LAK on r2SCAN geometries run on amorphous ternary oxide containing gallium and zinc in a mole ratio of 2 to 1, Zn atom (neighbours O at 1.95, 1.96, 2.03 and 2.46 Å; nearest metal Zn at 3.01 Å; 2.07 Å from the defect) at an O vacancy with one H 3.0 Å away (charge 0; as H on metal; the missing O was bonded to 2 Ga and 2 Zn; the metals nearest to the vacant site are Ga at 1.9 Å, Zn at 2.1 Å, Ga at 2.1 Å, Zn at 3.2 Å and Ga at 3.2 Å) (remark: a learned potential made the glass; this form is never the stable one in HSE06) finished: s-orbital spin population in the atom's PAW sphere = 0.010 electrons, on-site p spin magnetisation within the PAW radius = 0.011 electrons, net spin of d character in the atom's projector augmented-wave sphere = 0.007 electrons
harmonic transition-state theory on rev-vdW-DF2 run on Si2Cl6* → SiCl2SiCl3* + Cl* over Si-terminated NbSi2(10-12) in the presence of 3.3 N(CH3)2 per nm², lateral cell area: 1.53 nm² (remark: this method missed its lab check on clean surfaces' barriers; an adsorbed state may be short-lived; the layer rearranges into a higher form than its reference, and a lower one may exist; the search may have missed a lower arrangement of the layer; getting through the layer probably has a higher barrier; may be too fast, as any rise to the separated fragments isn't counted) finished: log10 of the forward rate coefficient in s⁻¹ at 200 °C = 11.5, log10 of the forward rate coefficient in s⁻¹ at 300 °C = 11.6, log10 of the forward rate coefficient in s⁻¹ at 400 °C = 11.7
r2SCAN+rVV10 run on bare, unpassivated amorphous Al2O3, surface Al atom (bonded to 5 O; 2.4 Å below the adsorbate-free surface's top heavy atom) beside intact adsorbed ZnEt2, coverage = 0.90/nm2 (remark: one small patch, and a learned potential made the glass; at best metastable, as a reacted form is lower; a bond of the surface opens) finished: distance from Al to its nearest bonded O neighbour = 1.80 Å, Al-O bond length (max) = 2.12 Å
r2SCAN on HSE06 geometries run on rutile tin(IV) oxide, In–In defect pair (In_Sn–In_Sn), charge -1, spin 1/2, about Cs symmetry, nucleus: Sn with 6 O at 2.03 to 2.07 Å, 4.68 Å from the atom with the most spin finished: Voronoi spin population of the atom = -0.001 electrons
r2SCAN molecular dynamics run on initially bare amorphous InGaZnO4, then modified (added HCl: 6.0 per nm²), recoil ejection of ZnCl from the surface, kick along the outward normal to the group ZnCl as a whole, which has 1 Zn-O and 2 Zn-Cl bonds to the surface and whose Zn lies 1.76 Å below the highest atom, 1.16 nm² cell at 0 K, one trajectory after a recoil of 4.814 eV, the departing fragment being the kicked atoms with any ligands that hung on them, less any that have broken away (remark: may be off, as the trajectory didn't conserve energy well; a learned potential made the glass) finished: peak force opposing the fragment's departure = 1.59 eV/Å, Δz of the departing fragment at the maximum restoring force = 2.15 Å
DD-PBE0 on HSE06 geometries run on germanium, S–Bi defect pair (S_Ge–Bi_Ge), at the measured lattice, charge 0, spin 1/2, about Cs symmetry, nucleus: Ge with 4 Ge at 2.44 to 2.45 Å, 2.44 Å from the atom with the most spin, mean of 2 alike (remark: this charge is never the stable one; sensitive to the k-mesh; the isotropic part lacks core polarization) finished: a_iso(⁷³Ge) = -19.9 MHz, b(⁷³Ge) (hyperfine tensor with A∥ = a + 2b) = -2.32 MHz
rev-vdW-DF2 run on clean Ir(111), band of the symmetric Ir-C stretch of CH bonded to two C and Ir (one mode per cell) at the reacting site after the step RuCp2 → Ru(C5H5)* + C5H5*, A_cell = 1.0 nm² (remark: such values missed their lab check in r2SCAN+rVV10; the product may have lower forms) finished: harmonic frequency ω = 367 cm^-1
RPBE run on isolated Pt adatom at the B-type step (triangular microfacet) on Mg(0001) (remark: the same calculation in r2SCAN+rVV10 missed its lab check on barriers; the adatom is metastable, as it's lower once it enters or rearranges the surface) finished: Ed on the upper terrace (hop mechanism) = 0.177 eV, diffusion barrier for hopping along the lower step edge = 0.423 eV, barrier for adatom descent by rolling over the step edge, from the upper-edge site = 0.619 eV, ES barrier for descent by hopping, E_saddle(step) − E_saddle(terrace) = 0.443 eV
LAK on r2SCAN geometries run on InSb (F-43m) with Be on 6.25% of the In sites (9.0×10²⁰ cm⁻³), periodic array of neutral dopants, at the undoped r2SCAN+rVV10 lattice, no spin-orbit coupling (remark: not checked against measurements) finished: EV(doped) − EV(undoped) with the host cores aligned = 0.061 eV, fraction of spectral weight preserved at the valence band edge = 97 %, beryllium character of the valence band edge = 0.7 %, ΔEC on doping (host-core aligned) = 0.087 eV, fraction of spectral weight preserved at the conduction band edge = 99 %, proportion of the CBM wavefunction residing on Be = 2.0 %
ωB97M-V/SMD//B3LYP-D4 run on Si(OSiH3)F2-OSiH3 cluster model of SiO2 at the second transition state of silicon–oxygen bond scission by HF2⁻ in aqueous medium, 6 further explicit waters, etchant at 1 mol/L, associative path; at this point: Si-F forms and H transfer finished: Wiberg bond order (WBO) of the silicon–oxygen bond to the leaving group = 0.65, IAO partial charge of the central Si = 1.97 e, IAO partial charge of the leaving oxygen atom = -1.03 e, Wiberg bond order of the Si–F bond being formed = 0.10
r2SCAN+rVV10 run on bulk BaF2 [Fm-3m], etch reaction BaF2(s) + 2 PMe3(g) → BaF2(PMe3)2(g) finished: overall reaction energy per atom removed = 2.83 eV
HSE06 on r2SCAN geometries run on amorphous ternary oxide containing gallium and zinc in a mole ratio of 1 to 5, O atom (bonded to 3 Ga; 2.82 Å from the defect) at an O vacancy holding one H (charge +1; as H on metal; the missing O was bonded to 2 Ga and 1 Zn; nearest metals Ga at 1.7 Å, Zn at 2.0 Å, Ga at 2.9 Å, Zn at 3.1 Å and Ga at 3.4 Å) (remark: such values missed their lab check; a learned potential made the glass) finished: ¹⁷O quadrupolar coupling constant C_Q = 5.82 MHz
r2SCAN on HSE06 geometries run on α-quartz SiO2 [P3221], C on O's site next to interstitial Li, charge 0, spin 1/2, about C1 symmetry, nucleus: O with 2 Si at 1.61 to 1.62 Å, 2.81 Å from the atom with the most spin finished: eQV_zz/h at the ¹⁷O nucleus = -4.93 MHz, Voronoi spin population of the atom = 0.026 electrons
RPBE//rev-vdW-DF2 run on reaction Ru(acac)2* → Ru(acac)* + acac* on Al/Ru-terminated RuAl(110), acac: acetylacetonate (remark: a much lower path may exist; DFT didn't follow the whole path) finished: ETS − EIS, with the adsorbed reactant as initial state = 1.68 eV
r2SCAN+rVV10 run on adsorbate-free In0.5Ga0.5As(110), etch step HCl(g) → Cl (on 1 In) + H (on 1 As) (HCl splitting its H-Cl bond, starting over In and As), 1.46 nm² slab model (remark: the alloy is an ordered stand-in) finished: out-of-plane dipole change per cell with the reaction products still adsorbed (relative to the surface before reaction, positive outwards) = -0.25 e Å
DFT-PBEsol run on otherwise hydrogen-saturated 2×1 silicon (001) surface, band of the Si-H stretch of SiH bonded to three Si (one mode per cell) at the reacting site after the step H2O(g) → OH* + H* (at the two atoms of one dimer (bare Si and bare Ge)), A_cell = 2.4 nm² (remark: the product may have lower forms) finished: average bond length for the stretching mode = 1.509 Å
DFT-HSE06 run on gallium mononitride, P–Cd defect pair (P_N–Cd_Ga), charge 0, spin 1/2, about Cs symmetry, nucleus: Ga with 3 N at 1.92 to 1.94 Å and 1 P at 2.22 Å, 2.22 Å from the atom with the most spin, mean of 2 alike (remark: the isotropic part lacks core polarization) finished: gallium-69 hyperfine parameter along the principal axis of weakest coupling = -49.5 MHz, intermediate-magnitude principal value of the ⁶⁹Ga hyperfine tensor = -53.7 MHz, ⁶⁹Ga principal hyperfine coupling constant (largest in magnitude) = -55.3 MHz
optB88-vdW//rev-vdW-DF2 run on the reaction HCl* → Cl* + H* on Ni-terminated δ-Ni2Si(100) (axes b < a < c) precovered with 3.8 SiCl per nm², 1.05 nm² cell (remark: the same calculation in rev-vdW-DF2 missed its lab check on clean surfaces' barriers; any barrier to entering the layer is left out) finished: apparent activation barrier, referenced to the gas-phase reactant = -0.60 eV
BEEF-vdW on rescaled rev-vdW-DF2 geometries run on atomic O on the W(100) surface, 1.2 O atoms/nm², most stable site (remark: the same calculation in rev-vdW-DF2 missed its lab check on pure metals) finished: adsorption energy of O relative to H2O(g) − H2(g) (negative = exothermic) = -1.74 eV
r2SCAN+rVV10//rev-vdW-DF2 run on elementary step MoO2I2* → MoOI2* + O* on O-covered Mo(110) with 10.7 preadsorbed O atoms per nm², lateral cell area: 1.12 nm² (remark: the same calculation in rev-vdW-DF2 missed its lab check on clean surfaces' barriers; the layer has a lower arrangement that the search missed; the barrier may be far too high, as the path may not begin at the reactant's lowest pose; the layer rearranges into a higher form than its reference, and a lower one may exist) finished: apparent activation barrier, referenced to the gas-phase reactant = -3.24 eV, change in transition-state energy from the clean surface, with both energies relative to the gas = 3.32 eV
LDA on r2SCAN+rVV10 geometries run on a free-standing (001) film of 6 cation layers cut from tetragonal (P42/nmc) Hf0.5Zr0.5O2, indexed on a 3.6 × 3.6 × 5.2 Å cell, Hf and Zr in alternate planes, with 2 HCl taken up on each face per 26 Å² cell (remark: not checked against measurements; the bare film is only metastable) finished: average adsorption energy E_ads per HCl molecule, referenced to the clean slab (negative if favourable) = -1.752 eV
ωB97M-V/C-PCM//B3LYP-D4 run on Si(OH)3-OAs(OH)2 + H2PO4⁻ reaction in water (Si–O cleavage, cluster model of arsenic-doped oxide), 3 added explicit waters, c(etchant) = 1 mol/L, along the associative path (remark: this method missed its lab check) finished: largest free energy barrier at 25 °C measured from the reactants or any preceding minimum = 55.3 kJ mol⁻¹, log₁₀(k_TST/s⁻¹) per bond (25 °C, [etchant] = 1 M) = 3.1
harmonic transition-state theory on optB88-vdW//rev-vdW-DF2 run on reaction Ni(iPr-amd)2* → Ni(iPr-amd)* + iPr-amd* on Al/Ni-terminated NiAl(110) precovered with 0.6 iPr-amd per nm², 1.64 nm² cell, iPr-amd: N,N'-diisopropylacetamidinate (remark: the same calculation in rev-vdW-DF2 missed its lab check on clean surfaces' barriers; the layer rearranges into a higher form than its reference, and a lower one may exist; the barrier may be far too high, as the path may not begin at the reactant's lowest pose; the barrier may be far too high, as the top wasn't joined to the reactant; no saddle, as the path falls straight to the products; may be too fast, as any rise to the separated fragments isn't counted) finished: log10 of the forward rate coefficient in s⁻¹ at 200 °C = 2.1, log10 of the forward rate coefficient in s⁻¹ at 300 °C = 3.8, log10 of the forward rate coefficient in s⁻¹ at 400 °C = 5.0
r2SCAN+rVV10 run on clean (110)-oriented GaP surface, reaction AsH2C(CH3)3(g) → AsHC(CH3)3* + H* (dissociative adsorption; AsHC(CH3)3 goes to the Ga atom and H to the P atom) at two bonded surface atoms (bare Ga and bare P), lateral cell size 1.25 nm² (remark: charges from the smooth valence density) finished: transition-state Bader charge of the reacting phosphorus atom = -0.72 e, transition-state Bader charge of the reacting gallium atom = 0.80 e, transition-state Bader charge of the reacting arsenic atom = 0.31 e, transition-state Bader charge of the reacting hydrogen atom = 0.01 e